| crystal | case | functional | remark | total energy minus the energies of bulk rutile (P42/mnm) and isolated O₂ at 0 K [meV per cation] | excess energy of the underlying bulk polymorph over bulk rutile (P42/mnm) [meV per cation] |
|---|---|---|---|---|---|
| a free-standing (001) film of 6 cation layers cut from brookite (Pbca) TiO2 | indexed on a 9.2 × 5.4 × 5.1 Å cell, with 2 × (O added as a peroxide) on each face per 50 Å² cell | PBEsol on r²SCAN+rVV10 geometries | not checked against measurements; these methods wrongly put other TiO2 phases below rutile | 290.8 | -41.9 |